DFT results

formula & system & functional & remark & greatest force pulling the Cl back [eV/Å] & rise of the Cl at the greatest force [Å] & angle of its flight from the normal (as the Cl comes clear) [degrees] & kinetic energy of its lateral motion (as the Cl comes clear) [eV] & kinetic energy of the slab (as the Cl comes clear) [eV] & largest displacement in the slab (as the Cl comes clear) [Å] \\
\hline
rearranged form of amorphous Al2O3 with OH, then modified (added HCl: 0.9 per nm²) & recoil ejection of Cl from the surface, kick along the outward normal to the Cl atom, which has 1 Cl-Al bond to the surface and lies 0.34 Å below the highest atom, 1.11 nm² cell at 0 K, one trajectory after a recoil of 6.255 eV & r²SCAN molecular dynamics & a learned potential made the glass & 2.23 & 0.66 & 1 & 0.00 & 0.28 & 0.37 \\